{"compound": "orthorhombic GaThN", "space_group": "Cmcm, #63", "system": "wavelength: 1064, thickness: 10", "method": "r²SCAN", "polarization-dependent reflectance difference (1064 nm) [points]": 55}